## Ti2Si3C5 (space group P3m1), at 2 GPa
DFT-PBE results
hole effective mass (harmonic mean over directions): 1.782 m0

## CsLiI2 (space group P-3m1)
DFT-r2SCAN results
remark: doubtful
hole effective mass (harmonic mean over directions): 1.076 m0

## CdZnSSe (space group Pmm2), +1.6% biaxial strain in the (001) plane, other dimensions held
GLLB-SC results
hole effective mass (harmonic mean over directions): 0.319 m0

## Sb2SSeTe (space group R3m), +1.5% biaxial strain in the (0001) plane
PBE+D3(BJ) results
hole effective mass (harmonic mean over directions): 0.196 m0
total energy per atom referenced to zero strain: 3.223 meV per atom
mean in-plane stress σ∥ (positive = tensile): 1.279 GPa